Crystal  Space group  System  Functional  Result
BaHfAs₂(112̄0) slab  P6₃/mmc  slab thickness = 6.0 Å  r²SCAN  work function φ 3.3 eV
α-NiMoO₄  -  H at the O position (site 5 of 5), 1 of 16 replaced  r2SCAN+rVV10  M_tot per cell 7 μ_B; maximum spin magnetic moment on a single atom 1.647 μ_B